With ωB97M-V/C-PCM//B3LYP-D4 with no outer waters, we obtain for the aqueous equilibrium [Pb(H2O)6]²⁺ + C6H4O2²⁻ ⇌ [Pb(C6H4O2)(H2O)2] + 4 H2O (ligand, in any protonation state: catecholate) (remark: the same calculation in ωB97M-V/SMD missed its lab check) a log10 of the association constant at 25 °C of 42.1. Calculations on the binding of C3H2O4²⁻ to [Co(C3H2O4)(H2O)4] in water to give [Co(C3H2O4)2(H2O)2]²⁻ and 2 H2O (ligand, in any protonation state: malonate) with ωB97M-V/C-PCM//B3LYP-D4 with no outer waters (remark: the same calculation in ωB97M-V/SMD missed its lab check) yield a log10 of the association constant at 25 °C of 14.7. Calculations on the aqueous equilibrium [GeF4(H2O)2] + F⁻ ⇌ [GeF5(H2O)]⁻ + H2O with LC-ωPBE-D3(BJ)/SMD//B3LYP-D4 with no outer waters (remark: the same calculation in ωB97M-V/SMD missed its lab check; the method's mean absolute error on like measurements is 8.8 log units) yield a log10 of the association constant at 25 °C of 20.4. With PBE0-D3(BJ)/SMD//B3LYP-D4 with 12 explicit outer waters, we obtain for [In(H2O)6]^3+ + HPO4^2- = [In(HPO4)(H2O)5]^+ + H2O (aqueous) (ligand, in any protonation state: phosphate) (remark: the same calculation in ωB97M-V/SMD missed its lab check; the method's mean absolute error on like measurements is 2.2 log units) a log10 of the association constant at 25 °C of 8.1. With PBE0-D3(BJ)/SMD//B3LYP-D4 with 12 explicit outer waters, we obtain for the conversion of [Co(H2O)6]²⁺ to dissolved [Co(C2O4)(H2O)4] in water with uptake of one C2O4²⁻ and loss of 2 H2O (ligand, in any protonation state: oxalate) (remark: the same calculation in ωB97M-V/SMD missed its lab check; the method's mean absolute error on like measurements is 2.2 log units) a log10 of the association constant at 25 °C of 9.8. Calculations on [Ru(C3H4N2)(H2O)5]³⁺(aq) + C3H4N2(aq) ⇌ [Ru(C3H4N2)2(H2O)4]³⁺(aq) + H2O (ligand, in any protonation state: pyrazole) with ωB97M-V/SMD//B3LYP-D4 with 12 explicit outer waters (remark: this method missed its lab check; the method's mean absolute error on like measurements is 1.8 log units) yield a log10 of the association constant at 25 °C of 8.4 and a standard-state reaction Gibbs free energy (25 °C) of -47.8 kJ/mol. Calculations on the aqueous equilibrium [Mn(H2O)6]²⁺ + C2H7NO ⇌ [Mn(C2H7NO)(H2O)4]²⁺ + 2 H2O (ligand, in any protonation state: ethanolamine) with r2SCAN-D4/SMD//B3LYP-D4 with no outer waters (remark: the same calculation in ωB97M-V/SMD missed its lab check; the method's mean absolute error on like measurements is 8.8 log units) yield a log10 of the association constant at 25 °C of 4.3. Calculations on [Au(H2O)4]^3+ + C3H3N2^- <=> [Au(C3H4N2)(OH)(H2O)2]^2+ + H2O (aqueous) (ligand, in any protonation state: pyrazole) with r2SCAN-D4/SMD//B3LYP-D4 with 12 explicit outer waters (remark: the same calculation in ωB97M-V/SMD missed its lab check; the method's mean absolute error on like measurements is 1.9 log units) yield a log10 of the association constant at 25 °C of 24.0. With ωB97M-V/C-PCM//B3LYP-D4 with no outer waters, we obtain for the aqueous complexation equilibrium Ag(H2O)5⁺ + NH3 = Ag(NH3)(H2O)3⁺ + 2 H2O (remark: the same calculation in ωB97M-V/SMD missed its lab check; a structure keeps a stray imaginary mode) a log10 of the association constant at 25 °C of 6.1. Calculations on [In(H2O)6]^3+ + S2O3^2- = [In(S2O3)(H2O)5]^+ + H2O (aqueous) (ligand, in any protonation state: thiosulfate) with LC-ωPBE-D3(BJ)/SMD//B3LYP-D4 with no outer waters (remark: the same calculation in ωB97M-V/SMD missed its lab check; the method's mean absolute error on like measurements is 8.8 log units) yield a log10 of the association constant at 25 °C of 18.8. Calculations on the aqueous ligand substitution [PdCl2(H2O)2] + Cl⁻ → [PdCl3(H2O)]⁻ + H2O with ωB97M-V/SMD//B3LYP-D4 with 12 explicit outer waters plus a DLPNO-CCSD(T) correction found without them (remark: the same calculation in ωB97M-V/SMD missed its lab check; the method's mean absolute error on like measurements is 2.3 log units) yield a log10 of the association constant at 25 °C of 3.4. Calculations on [Pt(H2O)4]^2+ + C3H4N2 <=> [Pt(C3H4N2)(H2O)3]^2+ + H2O (aqueous) (ligand, in any protonation state: imidazole) with r2SCAN-D4/SMD//B3LYP-D4 with 12 explicit outer waters (remark: the same calculation in ωB97M-V/SMD missed its lab check; the method's mean absolute error on like measurements is 1.9 log units) yield a log10 of the association constant at 25 °C of 11.7. With PBE0-D3(BJ)/SMD//B3LYP-D4 with 12 explicit outer waters, we obtain for the aqueous equilibrium [Ni(H2O)6]²⁺ + C2H3O2⁻ ⇌ [Ni(C2H3O2)(H2O)5]⁺ + H2O (ligand, in any protonation state: acetate) (remark: the same calculation in ωB97M-V/SMD missed its lab check; the method's mean absolute error on like measurements is 2.2 log units) a log10 of the association constant at 25 °C of 4.1. With ωB97M-V/SMD//B3LYP-D4 with 12 explicit outer waters, we obtain for the reaction [Zn(H2O)6]²⁺ + H2NSO3⁻ ⇌ [Zn(H2NSO3)(H2O)5]⁺ + H2O in aqueous solution (ligand, in any protonation state: sulfamate) (remark: this method missed its lab check; the method's mean absolute error on like measurements is 1.8 log units; a structure keeps a stray imaginary mode) a log10 of the association constant at 25 °C of 1.7 and a standard-state reaction Gibbs free energy (25 °C) of -9.7 kJ/mol. Calculations on [Ni(NH2OH)(H2O)5]^2+ + NH2OH <=> [Ni(NH2OH)2(H2O)4]^2+ + H2O (aqueous) (ligand, in any protonation state: hydroxylamine) with PBE0-D3(BJ)/SMD//B3LYP-D4 with no outer waters (remark: the same calculation in ωB97M-V/SMD missed its lab check; the method's mean absolute error on like measurements is 8.8 log units) yield a log10 of the association constant at 25 °C of 3.0. Calculations on [Ni(H2O)6]^2+ + C2H3N3 <=> [Ni(C2H3N3)(H2O)5]^2+ + H2O (aqueous) (ligand, in any protonation state: 1,2,4-triazole) with ωB97M-V/SMD//B3LYP-D4 with no outer waters (remark: this method missed its lab check; the method's mean absolute error on like measurements is 8.1 log units) yield a log10 of the association constant at 25 °C of 1.6 and a standard-state reaction Gibbs free energy (25 °C) of -9.4 kJ/mol. Calculations on the aqueous equilibrium [Fe(H2O)6]²⁺ + C3H3N2⁻ ⇌ [Fe(C3H4N2)(OH)(H2O)4]⁺ + H2O (ligand, in any protonation state: imidazole) with r2SCAN-D4/SMD//B3LYP-D4 with 12 explicit outer waters (remark: the same calculation in ωB97M-V/SMD missed its lab check; the method's mean absolute error on like measurements is 1.9 log units) yield a log10 of the association constant at 25 °C of 12.2. With LC-ωPBE-D3(BJ)/SMD//B3LYP-D4 with no outer waters, we obtain for the aqueous-phase ligand substitution [Cu(H2O)6]²⁺ + C5H7O2⁻ → [Cu(C5H7O2)(H2O)4]⁺ + 2 H2O (ligand, in any protonation state: acetylacetonate) (remark: the same calculation in ωB97M-V/SMD missed its lab check; the method's mean absolute error on like measurements is 8.8 log units) a log10 of the association constant at 25 °C of 21.6. Calculations on the reaction of [Cu(H2O)6]²⁺ with C4H4O4²⁻ in water to give [Cu(C4H4O4)(H2O)5] and H2O (ligand, in any protonation state: succinate) with ωB97M-V/SMD//B3LYP-D4 with 12 explicit outer waters (remark: this method missed its lab check; the method's mean absolute error on like measurements is 1.8 log units) yield a log10 of the association constant at 25 °C of 6.8 and a standard-state reaction Gibbs free energy (25 °C) of -38.7 kJ/mol. With PBE0-D3(BJ)/SMD//B3LYP-D4 with no outer waters, we obtain for the conversion of [BiF(H2O)7]²⁺ to [BiF2(H2O)5]⁺ in water by uptake of one F⁻ ion and loss of 2 H2O (remark: the same calculation in ωB97M-V/SMD missed its lab check; the method's mean absolute error on like measurements is 8.8 log units) a log10 of the association constant at 25 °C of 19.7. Calculations on the aqueous equilibrium [Cu(H2O)6]²⁺ + C2H2N3⁻ ⇌ [Cu(C2H2N3)(H2O)4]⁺ + 2 H2O (ligand, in any protonation state: 1,2,3-triazole) with PBE0-D3(BJ)/SMD//B3LYP-D4 with 12 explicit outer waters (remark: the same calculation in ωB97M-V/SMD missed its lab check; the method's mean absolute error on like measurements is 2.2 log units) yield a log10 of the association constant at 25 °C of 9.6. With DLPNO-CCSD(T)/CBS//B3LYP-D4 plus ωB97M-V/SMD solvation with no outer waters, we obtain for the aqueous equilibrium [GaCl3(H2O)] + Cl⁻ ⇌ [GaCl4]⁻ + H2O (remark: the same calculation in ωB97M-V/SMD missed its lab check; the method's mean absolute error on like measurements is 9.5 log units) a log10 of the association constant at 25 °C of 13.4. With ωB97M-V/SMD//B3LYP-D4 with no outer waters, we obtain for the binding of C6H4O2²⁻ to [Bi(H2O)8]³⁺ in water to give [Bi(C6H4O2)(H2O)3]⁺ and 5 H2O (ligand, in any protonation state: catecholate) (remark: this method missed its lab check; the method's mean absolute error on like measurements is 8.1 log units) a log10 of the association constant at 25 °C of 43.4 and a standard-state reaction Gibbs free energy (25 °C) of -247.6 kJ/mol. Calculations on the reaction [Cu(H2O)6]²⁺ + H2NSO3⁻ ⇌ [Cu(H2NSO3)(H2O)5]⁺ + H2O in aqueous solution (ligand, in any protonation state: sulfamate) with ωB97M-V/SMD//B3LYP-D4 with no outer waters (remark: this method missed its lab check; the method's mean absolute error on like measurements is 8.1 log units) yield a log10 of the association constant at 25 °C of 3.5 and a standard-state reaction Gibbs free energy (25 °C) of -20.3 kJ/mol.